Computed values

compound  symmetry  theory  remark  magnetic moment [Bohr magnetons per atom]
NdCrO4  I41/amd  r2SCAN+U  4f moments left out  0.00
CoMn$_3$Ta$_2$  P6$_3$/mmc  r²SCAN  -  0.00
Ti3Te7  P21/m  r2SCAN+rVV10  -  0.00
Nb$_4$Fe$_4$La$_4$Ca$_6$As$_3$PN$_{12}$S$_2$  Amm2  GGA-PBEsol  -  0.00
Ta$_2$Hf  I4/mmm  r²SCAN  -  0.00
AgTmKO$_2$  P2/m  r²SCAN  4f moments left out  0.00
AlFe$_3$NbSc  R3m  r²SCAN  -  0.00
NiSi2Sb  P4/nmm  r2SCAN+rVV10  -  0.00
Hf$_2$NiSrO$_6$  P2$_1$  r2SCAN+U  -  0.00
V$_2$HfO$_5$  Cc  r2SCAN+U  -  0.00
ZnTe  P42/mnm  r2SCAN+rVV10  -  0.00
N$_2$O$_{13}$Zr$_4$PSF$_{11}$  P1  HSEsol  -  0.00
WRuCu$_2$O$_6$  P1  r²SCAN  -  0.00
Bi$_2$PdMg  Amm2  r2SCAN+rVV10  -  0.00
Sr$_3$As$_2$  Pnma  r²SCAN  -  0.00
SrCuScF6  P-62m  r²SCAN  -  0.00
AgGeSb$_2$  I-42d  r2SCAN+rVV10  -  0.00
TiO$_4$S  R-3m  r2SCAN+U+rVV10  -  0.00
Na3LaOs2Si2O12  C2  HSE  -  0.00
SnTi$_6$Pb$_5$O$_{18}$  P4mm  r2SCAN+rVV10  -  0.00
NbTiF$_6$  P-1  r2SCAN+U  -  0.38
MnCo3Ga2  Cmmm  r²SCAN  -  0.00
W$_2$TiCoS$_6$  P3m1  r2SCAN+rVV10  -  0.00
MoSr$_2$BaSe$_6$  P1  r²SCAN  -  0.00